Ag2SiO5 (P4/mmm); r2SCAN; ΔE$_f$ -0.9 eV atom⁻¹
hexagonal ScTa$_3$ (P6$_3$/mmc, #194); r2SCAN; ΔE$_f$ 0.3 eV atom⁻¹